La2MgPd4Sn3 in P-4m2; r2SCAN; plasma energy ħω_p 3.64 eV; v<sub>F</sub>,rms 4.78 ×10⁵ m/s; figure of merit ρ<sub>0λ</sub> 18.9 ×10⁻¹⁶ Ω m²; smallest principal plasma frequency 2.89 eV; ω<sub>p</sub>,max 3.96 eV; ρλ product along the best axis 15.6 ×10⁻¹⁶ Ω m²
monoclinic Mn1 S4 Ti1 in P2/m; r²SCAN+rVV10; average net Bader charge per Mn atom 1.32 e; average net Bader charge per Ti atom 1.86 e; average net Bader charge per S atom -0.80 e
monoclinic Ca2 O6 Re1 Ti1 in P2<sub>1</sub>/m; r²SCAN+U; V/N 11.4 Å3/atom
monoclinic Co2 Fe8 Ga1 in C2/m; r2SCAN; ρλ product along the least favorable axis 13.8 ×10⁻¹⁶ Ω m²; transport spin polarization P<sub>t</sub> 82 %
monoclinic Se8 V5 in C2/m; r2SCAN; C11 95.2 GPa; C12 33.7 GPa; C13 35.5 GPa; C22 136 GPa; C23 37.3 GPa; C33 137 GPa
tetragonal Al3 Mg1 Zr12 in P4/mmm; r2SCAN; λ at the reflectance dip 410 nm; dip reflectivity R<sub>dip</sub> 53 %
cubic As1 Sr4 in Pm-3m; r²SCAN+rVV10; arsenic site moment 0.05 μ_B
tetragonal Au1 Mg2 Sc1 in P4mm; r2SCAN; average interband dielectric loss factor ε″ over the 800–2500 nm band 36
C3H8ON2 in P21212; r²SCAN+rVV10; VB1–VB2 splitting 0.00 eV
Ti2V2Mo3 in C2/m; r2SCAN; shear modulus G 60.3 GPa; Young's modulus 161 GPa; Poisson ratio (ν) 0.34; crystal density 7.51 g/cm3; K 166 GPa; Ranganathan–Ostoja-Starzewski anisotropy index 0.77
AgMnPdO4 in Imma; r²SCAN+U; electron effective mass along a 0.48 m_0; m<sub>e</sub>* along c 0.62 m_0; electron effective mass along the b axis 1.1 m_0
monoclinic Na5 O6 Pu1 in C2/m; r²SCAN+U; distance to the convex hull 0.0 meV/atom; crystal density 4.94 g/cm3